Formula & Symmetry & Theory & Result \\
\hline
PdPt12Sn3 & P4/mmm & DFT-r2SCAN & states at the Fermi level per eV per atom of its element (Pd 4d) 1.57; states at the Fermi level per eV per atom of its element (Pt 5d) 0.91; states at the Fermi level per eV per atom of its element (Sn 5s) 0.15; states at the Fermi level per eV per atom of its element (Sn 5p) 0.19 \\
V2S3 & P21/c, no. 14 & DFT-r2SCAN & states at the Fermi level per eV per atom of its element (V 3d) 0.43; states at the Fermi level per eV per atom of its element (S 3p) 0.13 \\
Hf6CoAs2 & P-62m & DFT-r2SCAN & states at the Fermi level per eV per atom of its element (Hf 5d) 0.61; states at the Fermi level per eV per atom of its element (Co 3d) 0.60; states at the Fermi level per eV per atom of its element (As 4s) 0.006; states at the Fermi level per eV per atom of its element (As 4p) 0.046 \\
Zn6Cu2Pd & P-62m, no. 189 & DFT-r2SCAN & states at the Fermi level per eV per atom of its element (Pd 4d) 0.26; states at the Fermi level per eV per atom of its element (Cu 3d) 0.084; states at the Fermi level per eV per atom of its element (Zn 3d) 0.007 \\